Simulation summary

According to HSE06, F on O's site next to Ga on Zr's site in monoclinic ZrO2 [P21/c] (charge -1, spin 1/2, on the O site with 3 Zr at a mean 2.09 Å, about C1 symmetry, nucleus: F with 2 Zr at 2.09 to 2.21 Å, part of the defect, 2.43 Å from the atom with the most spin) (remark: this charge is never the stable one; in a test radical the isotropic part was over 25% off the all-electron value) has a smallest-magnitude principal value of the ¹⁹F hyperfine tensor of 419 MHz, a ¹⁹F principal hyperfine coupling constant (intermediate in magnitude) of 422 MHz, a ¹⁹F hyperfine A-tensor eigenvalue with the largest absolute value of 519 MHz and a core-polarization contribution to the isotropic ¹⁹F hyperfine constant of -13.2 MHz.